[rev-vdW-DF2//r2SCAN+rVV10] initially bare NiSi(010), in the setting Pnma, whose b is the shortest axis, after adsorbing 10.6 I per nm², 1.13 nm² cell (remark: a rebuilt layer, which a real surface needn't reach; the starting surface has a lower form): work function (WF) = 4.95 eV, ΔWF vs. unmodified surface = 0.08 eV
[ωB97M-V//r2SCAN+rVV10] CdF2(111), reaction CdCl* + F* → Cd vacancy + CdFCl(g) at a top Cd atom (originally bonded to 7 F), lateral cell area of 1.50 nm² (remark: not checked against measurements): desorption energy of the etching product = 4.61 eV
[ωB97M-V//ωB97X-D3(BJ)] gas-phase dissociation TaCl4(SMe) → TaCl3(SMe) + Cl (remark: not checked against measurements): bond dissociation energy at 0 K = 3.54 eV
[LAK on r2SCAN geometries] InGaZnO4 quenched into the amorphous state at 3 K ps⁻¹, Ga atom (neighbours O at 1.82, 1.83 and 1.89 Å; H at 1.63 Å; nearest metal Ga at 3.11 Å; 1.63 Å from the defect) at an O vacancy holding one H (charge +1; as H on metal; the missing O was bonded to 1 Ga and 3 Zn; nearest metals Ga at 1.8 Å, Zn at 1.9 Å, Zn at 2.9 Å, Zn at 3.1 Å and Ga at 3.3 Å) (remark: such values missed their lab check; a learned potential made the glass; includes a lasting rearrangement of the glass): ⁷¹Ga quadrupole coupling C_Q (eQV_zz/h) = 14.0 MHz, electric field gradient asymmetry parameter = 0.77
[DFT (r2SCAN)] AlN in P6_3mc, No. 186, ordered alloy with Zn substituting for 1 of 8 Al atoms, WZ structure, P3m1 Al7ZnN8 cell, charge state q = 0, tension ∥ [0001], other σ_ij = 0: true stress σ at a tensile strain of 1% = 2.71 GPa, true stress σ at a tensile strain of 2.5% = 7.80 GPa, true stress σ at a tensile strain of 5% = 16.6 GPa, true stress σ at a tensile strain of 7.5% = 25.0 GPa, true stress σ at a tensile strain of 10% = 32.3 GPa, true stress σ at a tensile strain of 12.5% = 38.0 GPa
[rev-vdW-DF2] BH3 adsorbate on Mo(110) (remark: this method missed its lab check on binding energies): harmonic Gibbs free energy of adsorption at 10 Pa and 200 °C = -1.77 eV, harmonic Gibbs free energy of adsorption at 10 Pa and 300 °C = -1.52 eV, harmonic Gibbs free energy of adsorption at 10 Pa and 400 °C = -1.27 eV
[DFT (r2SCAN)] amorphous In-Zn-O with In:Zn = 1:1, O atom (bonded to 2 In and 2 Zn; 2.78 Å from the defect) at an O vacancy (charge 0; the missing O was bonded to 2 In and 3 Zn; nearest metals Zn at 1.7 Å, In at 2.0 Å, Zn at 2.2 Å, Zn at 2.6 Å and In at 2.6 Å) (remark: not checked against measurements; a learned potential made the glass; with the core hole its sign may differ): ΔE_B(O 1s, initial state) with respect to the pristine-film O average = 0.11 eV, defect-induced initial-state shift in the O 1s binding energy of the same atom = 0.16 eV
[DFT (r2SCAN)] beta-Si3N4 in P63/m, C on Si's site next to a vacancy of N, charge +1, Cs symmetry, local vibrational mode: the 2nd highest of 2: fraction of the mode's kinetic energy localized on the defect's C atom = 0.61, KE(N)/KE(mode) for N at 1.40 Å from defect C (higher ratio of 2 such atoms) = 0.10, fraction of the mode's kinetic energy on an N atom 1.40 Å from the defect's C (smaller fraction of 2 such atoms) = 0.10, mode kinetic energy fraction on N at 1.38 Å from the defect's C = 0.04, vibration angle of the defect's C atom with respect to the c-axis = 1 °